{"compound": "β-Si₃N₄(0001) surface with 6.0 NH₂/nm² and 6.0 NH/nm²", "system": "reaction N-H* + ZnMe2 → N-ZnMe* + CH4 (first ligand exchange), 1.50 nm² cell", "method": "transition-state theory on r2SCAN+rVV10", "remark": "this method missed its lab check on barriers", "log10 of the rate constant of crossing the barrier in s⁻¹ (from the adsorbed state, 300 °C)": 2.0, "log10 of the rate constant of crossing the barrier in s⁻¹ (from the adsorbed state, 400 °C)": 3.5}